First-principles data

r2SCAN predicts that Co₄Al₁₃ (#12) has a g(E_F) of 0.22 per eV per atom.
r2SCAN gives FeRu₃ (#25) a theoretical E_g of 0.00 eV.